Calculated properties

Mg2LiAu in P-3m1, 3 + 3 superlattice / SevenNet-l3i5 (machine-learned potential) / formation energy: -0.38 eV/atom
Zn2SeS in P-4m2 / PET-OMAD-S+D3(BJ) (machine-learned potential) / formation energy: -0.73 eV/atom
CaH<sub>2</sub> in Fm-3m / PBE+D3(BJ) / formation energy: -0.61 eV/atom; vs observed: CaH2 (Pnma): formation enthalpy = -186 kJ/mol (298 K, standard heat of formation)
TiPtSiGe in Pm, 1/1 superlattice / PET-OMAD-S (machine-learned potential) / formation energy: -0.58 eV/atom
cubic perovskite LaTiO<sub>3</sub> / vdW-DF-cx (remark: doubtful: it includes the strain energy of another functional's geometry) / formation energy: -3.43 eV/atom
YRhAs in I4<sub>1</sub>md / LDA (remark: doubtful: it includes the strain energy of another functional's geometry) / formation energy: -1.11 eV/atom
ZnPbHg<sub>2</sub>S<sub>2</sub>Te<sub>2</sub> in P3m1, 3/3 superlattice / PBE+D3 (remark: doubtful: it includes the strain energy of another functional's geometry) / formation energy: -0.30 eV/atom
PbBr2, sheet / LDA (remark: doubtful: it includes the strain energy of another functional's geometry) / formation energy: -1.08 eV/atom
C15 YNi<sub>2</sub> / revPBE (remark: doubtful: it includes the strain energy of another functional's geometry) / formation energy: -0.39 eV/atom
HfCo<sub>2</sub>Si in P4/mmm / MACE-MPA-0 (machine-learned potential) / formation energy: -0.48 eV/atom
CuInI<sub>4</sub> in P3m1 / LDA (remark: doubtful: it includes the strain energy of another functional's geometry) / formation energy: -0.56 eV/atom
AgCu<sub>2</sub>Sn in P3m1 / PBEsol / formation energy: 0.21 eV/atom
MoSSe, sheet / PBE+D3(BJ) / formation energy: -0.74 eV/atom
SnPbZrRuO6 in R3m, 2 + 2 superlattice / PBE / formation energy: -1.71 eV/atom
AlGaSb2 in C222 / PET-OMat-S (machine-learned potential) / formation energy: 0.05 eV/atom
CdSiN<sub>2</sub> in P3m1 / PET-MAD-S 1.6 (machine-learned potential) / formation energy: -0.25 eV/atom
AlInGaP2As in Pmm2, 1 + 1 superlattice / MS2 / formation energy: -0.43 eV/atom
L12 Ni3Fe in Pm-3m / PBE / formation energy: -0.09 eV/atom
Ta<sub>2</sub>Ti<sub>2</sub>Si<sub>3</sub>Ge in Pmm2, 2/2 superlattice / PET-MAD-S 1.6 (machine-learned potential) / formation energy: -0.36 eV/atom
ZrNbTi2Ge4 in P2/m, 2 + 2 superlattice / PBE (remark: doubtful: it includes the strain energy of another functional's geometry) / formation energy: -0.42 eV/atom
HfTiTa<sub>2</sub>Nb<sub>2</sub>C<sub>6</sub> in P3m1, 2/2 superlattice / PBE (remark: doubtful: it includes the strain energy of another functional's geometry) / formation energy: -0.78 eV/atom
AlInMnNi in P4mm, 3 + 3 superlattice / PET-OMat-S (machine-learned potential) / formation energy: -0.19 eV/atom
Ti<sub>2</sub>HfSiS<sub>8</sub> in Pmmm, 1/1 superlattice / PBEsol / formation energy: -1.06 eV/atom
Sc<sub>2</sub>AlGaN<sub>4</sub> in P2/m, 2/2 superlattice / SevenNet-0 (machine-learned potential) / formation energy: -1.26 eV/atom
WTeSe in P6<sub>3</sub>mc / rev-vdW-DF2 / formation energy: -0.26 eV/atom
Sn2SiGe in P2/c, 2 + 2 superlattice / SCAN (remark: doubtful: it includes the strain energy of another functional's geometry) / formation energy: 0.19 eV/atom
Hf<sub>2</sub>Ti<sub>2</sub>CN in P2, 2/2 superlattice / MACE-MPA-0 (machine-learned potential) / formation energy: -0.95 eV/atom
TiWSeS in P3m1 / PBE / formation energy: -0.48 eV/atom
Ru<sub>2</sub>Pt<sub>2</sub>GeSi<sub>3</sub> in Pm / rSCAN (remark: doubtful: it includes the strain energy of another functional's geometry) / formation energy: -0.59 eV/atom
Co<sub>2</sub>GeSi in P2<sub>1</sub>/m / MACE-MPA-0 (machine-learned potential) / formation energy: -0.38 eV/atom
Mg<sub>2</sub>AuAgZnCd in P-6m2, 1/1 superlattice / MACE-MPA-0 (machine-learned potential) / formation energy: -0.23 eV/atom
Au<sub>2</sub>CuIn in Pmmm / r2SCAN / formation energy: -0.10 eV/atom